Calculated properties

Formula; Symmetry; Functional; Remark; Formation energy per atom [eV/atom]
Mg₄O₅Zn; R3̄m; MS0; doubtful: it includes the strain energy of another functional's geometry; -2.61